First-principles data

Calculations on Sc8Si5C in I-4 with r²SCAN (remark: doubtful: the cell and its end members may not have kept one structure) yield a formation energy referenced to the I-43d phases of Sc4C3 and Sc4Si3 of 81.66 meV per atom.
With PET-OMat-S (machine-learned potential), we obtain for Sc8Si3C3 in C2 (remark: doubtful: the cell and its end members may not have kept one structure) a formation energy referenced to the I-43d phases of Sc4C3 and Sc4Si3 of 109.8 meV per atom.